Simulation summary

1. K3NdV2O8 (space group No. 11), (001) surface, O (out of KVO2) termination above KVO (out of KVO2) and 2 O, from the bulk band edges: DFT-HSE06 (remark: 4f levels left out) ionization energy 8.01 eV